Calculated properties

Compound & Space group & System & Theory & Remark & Result \\
\hline
amorphous In-Ga oxide (In:Ga = 3:1) & - & In atom (bonded to 5 O; 2.79 Å from the defect) at an O vacancy (charge 0; the missing O was bonded to 3 In; nearest metals In at 1.6 Å, In at 2.2 Å, In at 2.6 Å, In at 2.8 Å and Ga at 3.0 Å) & LAK on r²SCAN geometries & such values missed their lab check, which had only other elements; a learned potential made the glass & ¹¹⁵In NMR quadrupolar coupling parameter C_Q 196 MHz \\
silicon-rich hydrogenated amorphous silicon nitride (SiN:H) with 13% H (modelled as Si52N56H16) & - & reaction Si-Si + NH3 → Si-NH2 + H-Si of one molecule with one Si-Si bond, at one 2.6 Å bond picked for a low transition state, with the attacked Si bonded to 2 N and 2 Si, and the leaving Si to 1 N and 3 Si at angles of 109°, 112° and 126° to the bond, at the transition state & r²SCAN+rVV10 & the glass is a bond-switching model; a higher saddle may lie on the way & net Bader charge of the silicon atom under attack 2.17 e; Bader charge of the leaving silicon 1.11 e; atoms-in-molecules (AIM) net charge of the molecule's nitrogen -1.49 e; net atomic charge of the transferred H from Bader analysis 0.16 e \\
ZrSi2 (zirconium disilicide) & Cmcm & Zr-site Nb (NbZr), rich limits set by the pure elements or spontaneous vacancies, ignoring other compounds & PBEsol on r²SCAN geometries & not checked against measurements & solution energy of Nb under Zr-rich conditions, relative to bulk Nb 0.94 eV; solution energy of Nb under Si-rich conditions, relative to bulk Nb -1.33 eV \\
clean (111) surface of Ag & - & reaction NH3 → NH2* + H* (dissociative adsorption), 1.15 nm² cell & transition-state theory on r²SCAN+rVV10 & this method missed its lab check on barriers & log10 of the rate in s⁻¹ per unoccupied site for gas-phase reactant at 1 Torr crossing the barrier at 100 °C -16.6; log10 of the rate in s⁻¹ per unoccupied site for gas-phase reactant at 1 Torr crossing the barrier at 200 °C -12.5; log10 of the rate in s⁻¹ per unoccupied site for gas-phase reactant at 1 Torr crossing the barrier at 300 °C -9.7; log10 of the rate in s⁻¹ per unoccupied site for gas-phase reactant at 1 Torr crossing the barrier at 400 °C -7.8; log₁₀ of the first-order rate constant for reaction from the adsorbed state, in s⁻¹, at 100 °C -14.3; log₁₀ of the first-order rate constant for reaction from the adsorbed state, in s⁻¹, at 200 °C -8.8 \\
H diffusing along a symmetric Σ5 (210)[001] tilt boundary in BCC niobium & - & - & r2SCAN & this method missed its lab check & Q = E_f + Em along [001] (E_f = 0 if no defect must form) 0.19 eV; Q = E_f + Em along [1-20] (E_f = 0 if no defect must form) 0.27 eV; activation energy in the easiest direction minus the bulk value 0.04 eV; Qgb,min − Q_bulk + E_seg 0.01 eV \\
migration of the F atom deeper into ScSi at its Sc-terminated (010) surface & - & axes c < a < b, the most weakly bound atom of an adsorbed layer of 10.3 F atoms/nm² (6 per cell), with the others left on the surface, from its most stable site on the surface to that up to 2.15 Å deep & r²SCAN+rVV10 + harmonic transition-state theory on rescaled rev-vdW-DF2 geometries and vibrations & not checked against measurements; rough, as the saddle is mainly a motion of other atoms; the saddle leads to a state with another adatom moved & log₁₀(k/s⁻¹) at 200 °C -2.5; log₁₀(k/s⁻¹) at 300 °C 0.2; log₁₀(k/s⁻¹) at 400 °C 2.0 \\
Ta_Mo in Mo(111) (site depth 0.7 Å) & - & - & r²SCAN+rVV10 on rescaled rev-vdW-DF2 geometries & the same calculation in rev-vdW-DF2 missed its lab check on pure metals & Ta-for-Mo substitution energy vs. solid tantalum and molybdenum -0.18 eV; energy of segregation from the corresponding site 5.2 Å deep to this site (negative if favorable) 0.21 eV \\
amorphous In-Ga-O with In:Ga = 1:1 & - & O atom (neighbours Ga at 1.92 Å (which has 5 O), In at 2.11 Å (5 O), In at 2.23 Å (6 O), In at 2.40 Å (4 O); 2.73 Å from the defect) at an O vacancy (charge 0; the missing O was bonded to 2 In and 1 Ga; nearest metals Ga at 1.6 Å, In at 2.0 Å, In at 2.3 Å, In at 3.6 Å and In at 3.7 Å), 1 eV broadening, energy scale calibrated to ZnO's measured peak & LAK with a full core hole on r²SCAN geometries & such values missed their lab check; a learned potential made the glass & oxygen K-edge XAS onset (0.25 Mb cross-section threshold) 531.63 eV; O K-edge XAS centroid (528–548 eV) 538.34 eV; E_peak (O K-edge XAS, peak 1 of 2) 534.5 eV; O K-edge XAS peak position (peak 2 of 2) 540.3 eV \\